Task: estimate the r²SCAN result for a neutral Rh-on-Ga antisite in RhZn2Ga [P63/mmc] (32-atom cell).
Answer: mean radial shift ⟨Δr⟩ of the defect's first neighbours (negative if inward) -0.147 Å and maximum atomic displacement in the host lattice 0.561 Å

Q: What does DFT-LDA give for the (001) face of orthorhombic TlO4Br [#62] (3.8 Å thick film)?
A: The calculated lowest direct bandgap is 2.990 eV.

Q: What does HSE give for triclinic Zn12Sb5As3O24 [#1] (remark: doubtful: it includes the strain energy of another functional's geometry)?
A: The mixing energy relative to Zn3As2O6 and Zn3Sb2O6 in the P21/c structure is -0.962 meV/atom.

Q: What does BEEF-vdW give for monoclinic VSnPt2Se8 [#12] (remark: doubtful: it includes the strain energy of another functional's geometry)?
A: The formation energy is -0.37 eV per atom.

Q: What does r²SCAN give for AuAg2In [P-3m1]?
A: The formation energy is 0.01 eV per atom.

Task: estimate the HSE result for Ta substituting for Mg (TaMg) in AlB2-type magnesium diboride [#191] (1/18 substitution).
Answer: density of states N(E) averaged over approximately EF ± 0.4 eV 0.170 states/eV per atom

Q: What does GGA-PBEsol give for a neutral Ti vacancy defect (VTi) in orthorhombic Ti2NbAl9 [#71] (36-atom supercell, referenced to the pure elements)?
A: The E_f is 2.53 eV.

Task: estimate the PET-OMAD-S (machine-learned potential) result for tetragonal VWC2 [#123].
Answer: atomic volume 9.6 Å³ per atom

Task: estimate the GGA-PBEsol result for the (100) face of tetragonal MnFe2Pt [#139] (3.6 Å thick film) (remark: not the ground state).
Answer: specific surface energy 2.27 J m-2

Task: estimate the r²SCAN result for the (11-20) face of rhombohedral Sc2Pd3Sn2 [#160] (11.3 Å thick film).
Answer: mean distance to the closest neighbouring atom 2.712 Å, film thickness t from the outermost nuclear positions 9.359 Å and min. internuclear distance 2.630 Å

Q: What does r²SCAN give for CdHgZn5Te7 [R3m]?
A: The calculated largest gap near EF is 0.902 eV and the calculated HOMO-LUMO energy gap ΔEHL is 0.902 eV.

Task: estimate the HSE result for a (010) film of Ag2SnSe3 (about 13 Å thick ({110} on the underlying cubic axes), with S for the outermost Se).
Answer: calculated E_gap 0.36 eV

Task: estimate the DD-r²SCANH result for orthorhombic BaAu2SiS2Se2 [#18].
Answer: calculated E_gap 2.02 eV

Q: What does HSE give for a neutral Rh vacancy defect (VRh) in cubic Fe4RhPt [#216] (24-atom simulation cell)?
A: The density of states N(E) averaged over approximately EF ± 0.4 eV is 0.438 states/eV per atom, the electron spin polarization in an energy window around EF is -51.48 %, the net magnetic moment of the simulation cell (spin only) is 50.66 μ_B and the largest local magnetic moment (spin contribution) is 3.141 μ_B.

Task: estimate the GGA-PBEsol result for Ag7Sn [Immm].
Answer: density of states N(E) averaged over approximately EF ± 0.4 eV 0.259 states/eV per atom

Task: estimate the vdW-DF2 result for Bi substituting for Mg (BiMg) in wolframite-type magnesium tungsten oxide [#13] (1/4 substitution) (remark: doubtful: it includes the strain energy of another functional's geometry).
Answer: substitution energy 6.03 eV

Task: estimate the r²SCAN+SOC result for the (110) face of cubic TiV2Ru [#216] (4.2 Å thick film).
Answer: electron work function 4.39 eV

Task: estimate the optB88-vdW+U result for Au substituting for Zn (Au_{Zn}) (4-fold site) in orthorhombic Zn2VO4 [#74] (1/8 substitution).
Answer: net magnetic moment of the simulation cell (spin only) 3.001 μ_B and largest local magnetic moment (spin contribution) 0.908 μ_B

Task: estimate the vdW-DF3-opt2 result for monoclinic BiTeS [#12] (remark: doubtful: the k-mesh, or the interpolation on it, may be too coarse).
Answer: calculated E_gap 0.00 eV

Task: estimate the r²SCAN result for the (101) face of tetragonal TiNb2B2 [#127] (11.5 Å thick film).
Answer: specific surface energy 3.32 J m-2

Q: What does r²SCAN+rVV10 give for the (010) face of monoclinic BaCuCrTe3 [#11] (4.2 Å thick film)?
A: The largest local magnetic moment (spin contribution) is 3.426 μ_B.

Q: What does r²SCAN+D3(BJ)-ATM give for the (001) face of tetragonal HfTiCu [#129] (10.6 Å thick film)?
A: The specific surface energy is 2.84 J m-2.

Q: What does r²SCAN give for hexagonal Sc3Zn4Sn2 [#189]?
A: The bulk modulus is 85 GPa.

Q: What does r²SCAN+rVV10 give for a neutral Mg interstitial (Mg_{i}) in cubic Ti6Rh7Al16 [#225] (29-atom simulation cell)?
A: The density of states N(E) averaged over approximately EF ± 0.4 eV is 0.461 states/eV per atom.

Q: What does GGA-PBEsol give for trigonal CoAg [#164]?
A: The bulk modulus is 158 GPa.

Task: estimate the HSE result for hexagonal Ba4Zn3F14 [#189].
Answer: calculated E_gap 7.36 eV

Q: What does r²SCAN give for the (100) face of orthorhombic Y3Sn7 [#65] (4.4 Å thick film) (remark: doubtful)?
A: The density of states N(E) averaged over approximately EF ± 0.2 eV is 0.344 states/eV per atom.

Q: What does PET-OMat-S (machine-learned potential) give for trigonal TaMoFe4 [#164] (remark: without LO-TO splitting)?
A: The maximum zone-center phonon frequency (no LO-TO splitting) is 355 1/cm.

Q: What does optB86b-vdW give for Bi substituting for Se (BiSe) in a sheet of Th2S2SeH2 (1/4 substitution) (remark: doubtful: it includes the strain energy of another functional's geometry)?
A: The substitution energy is 3.78 eV.

Task: estimate the PET-OMat-S (machine-learned potential) result for tetragonal Ti5Pt4Pd [#123].
Answer: formation energy -0.83 eV per atom

Task: estimate the r²SCAN result for Ba2SrTi2O7 [Cmmm].
Answer: formation energy -3.39 eV per atom

Task: estimate the r²SCAN result for As substituting for Te (AsTe) (next to 3 Hf) in a sheet of ordered Hf0.75Ti0.25Te2 (1/24 substitution).
Answer: substitution energy 0.76 eV